DFT results

- LaAsTe₃ [P2₁/m, monoclinic], +1.5% uniaxial strain along [100]: PBE longest distance from As to its first shell of neighbours 2.666 Å, mean transverse strain -0.290 %